Calculated properties

r2SCAN predicts that TiNb3In2C2 (P3m1) has an unscreened plasma frequency of 3.05 eV, an rms Fermi velocity ⟨v_F²⟩^(1/2) of 4.30 ×10⁵ m/s, a bulk resistivity × electron mean free path of 24.8 ×10⁻¹⁶ Ω m², a ħω_p,min of 1.87 eV, a largest principal value of ω_p of 3.49 eV and a figure of merit ρλ along the optimal transport axis of 19.1 ×10⁻¹⁶ Ω m².
r2SCAN+rVV10 gives K3Np2PuS6 (C2/m) a shortest Np–S bond length of 2.82 Å, a shortest Pu–S bond length of 2.82 Å and a shortest K–S bond length of 3.19 Å.
r2SCAN+rVV10 gives indium monotelluride-I an average Bader volume per In atom of 25.0 Å^3 and an average Bader volume per Te atom of 39.1 Å^3.
r2SCAN predicts that TaInBaO5 (C2/c, #15) has an atomic volume of 15.7 Å^3/atom.
r2SCAN gives LaRhGeSi2 (I4mm) an occupation n_4s per Ge atom of 1.3, a DOS-weighted average of E − E_F over occupied Ge 4s states of -8.82 eV, an occupation n_4p per Ge atom of 2.7, a DOS-weighted average of E − E_F over occupied Ge 4p states of -3.52 eV, an occupation n_3p per Si atom of 2.5 and a DOS-weighted average of E − E_F over occupied Si 3p states of -3.79 eV.
r2SCAN gives lithium hexahydroxoplatinate(IV) (P2_1/c, #14) a shortest O–H bond length of 0.97 Å, a shortest Li–O bond length of 1.91 Å and a shortest Pt–O bond length of 2.01 Å.
r2SCAN gives Au8In2Si (Cm) an occupation n_5d per Au atom of 9.7, a DOS-weighted average of E − E_F over occupied Au 5d states of -4.76 eV, an occupation n_5s per In atom of 1.4, a DOS-weighted average of E − E_F over occupied In 5s states of -5.67 eV, an occupation n_5p per In atom of 2.3 and a DOS-weighted average of E − E_F over occupied In 5p states of -3.97 eV.
r2SCAN gives manganese disulfide (Fd-3m, #227) an abs. cross section per particle volume (small sphere in water, 400–700 nm) of 15 μm²/μm³ and an abs. cross section per particle volume (small sphere in water, 700–1350 nm) of 2.6 μm²/μm³.
r2SCAN+U gives FeNiCuF6 (P4_2nm, #102) an E_hull of 29 meV/atom and a density of 4.70 g/cm³.
r2SCAN+rVV10 gives Tl3Se2O8 (R-3m, #166) a Tl 6s partial density of states at the Fermi level per eV per Tl atom of 0.40, a Tl 6p partial density of states at the Fermi level per eV per Tl atom of 0.010, a Se 4p partial density of states at the Fermi level per eV per Se atom of 0.011 and an O 2p partial density of states at the Fermi level per eV per O atom of 0.14.
r2SCAN gives thallium(I) chlorate (R3m, #160) an occupation n_2p per O atom of 4.7 and an occupied O 2p band center relative to the valence band maximum of -2.72 eV.
r2SCAN+rVV10 predicts that Ga2PbAt6 (R3) has an occupation n_4s per Ga atom of 1.2, an occupied Ga 4s band center relative to the valence band maximum of -6.18 eV, an occupation n_4p per Ga atom of 1.8, an occupied Ga 4p band center relative to the valence band maximum of -4.05 eV, an occupation n_6s per Pb atom of 2.0 and an occupied Pb 6s band center relative to the valence band maximum of -7.67 eV.